Simulation summary

formula  space group  case  method  calculated smallest direct gap [eV]  experiment
rhombohedral perovskite LaAlO3  -  -  GW (G0W0@PBE)  5.893  band gap 5.6 eV (perovskite)
Al2SeS  Pmn21  -  GW (G0W0@PBEsol)  2.741  -
marcasite-type RuAs2  Pnnm, #58  uniaxial strain ∥ [010]: +1.5%  DFT (PBEsol)  0.794  -
PbGe2Te3  P-3m1, #164  -  DFT (PBEsol)  0.565  -